Formula, Space group, System, experiment, Functional, Remark, Result
CaPdCu4, F-43m, at the lattice parameters of CaPdAg4, -, DFT-r2SCAN, -, electronic density of states near the Fermi level (within about 0.2 eV) 0.336 states/eV per atom
IrPt2, P-3m1, -, -, DFT-PBEsol, without LO-TO splitting, highest-frequency Γ mode without LO–TO splitting 178 cm^-1
CaZnO2, P4/mmm, -, -, optB88-vdW+U, -, electronic density of states near the Fermi level (within about 0.2 eV) 0.025 states/eV per atom
PdNiSb, F-43m, -, -, MS2, -, cell volume per atom 16.7 A^3/atom
K2SnSe3, P-1, "-1.5% (001) biaxial strain, out-of-plane dimension fixed", -, DFT-r2SCAN, -, εs 7.7
Pb2AlTaO6, Fm-3m, (001) in-plane biaxial strain of -2%, -, DFT-HSE06, -, theoretical density 10.10 g/cm^3; mean nearest-neighbor separation 2.077 Å; distance from oxygen to the closest atom in its first coordination shell 1.876 Å; longest O bond length in the first coordination shell 2.006 Å; out-of-plane strain normal to (001) 2.115 %
La4CuZn, P4/mmm, -, -, DFT-HSE06, -, formation enthalpy -0.16 eV/atom
Cu3AsSe4, I-42m, +1.5% shear strain between [110] and [001], unstrained Cu3AsSe4 (I-42m): band gap = 0.88 eV (298 K), DFT-HSE06, doubtful, calculated min. direct gap 0.382 eV